At the SG4 level, ordered InAs₀.₂₅P₀.₂₅Sb₀.₅ [I4̄, no. 82] (under +0.75% shear between [001] and [110]) shows a calculated bandgap energy of 0.00 eV. According to HSE06, Rb₂CuRhF₆ [Fm3̄m, no. 225] has a calculated minimum direct energy gap of 2.433 eV. At the LC-ωPBE level, Mg₂GeSe₄ [Fd3̄m, no. 227] (biaxial ε∥ = +1.5%, (001) plane) (remark: doubtful: the cell may not be fully relaxed) shows an atomic volume of 22.3 Å^3/atom. At the PET-OMat-S (machine-learned potential) level, TiIrCuAl₅ [P3m1, no. 156] shows an atomic volume of 15.6 Å^3/atom. According to PBEsol, PdPt₅B₂ [Immm, no. 71] has a ΘD (elastic) of 274.6 K. At the LDA level, Sn₄N [Cmce, no. 64] shows a DOS near EF (about ±0.2 eV) of 0.396 states/eV per atom. According to r²SCAN, SnSeO [P3₁, no. 144] (biaxial ε∥ = -0.5%, (0001) plane) has an atomic volume of 25.2 Å^3/atom. According to LDA, Co5Al [P-62m] (-1% biaxial strain in the (0001) plane) has an atomic volume of 10.3 Å^3/atom.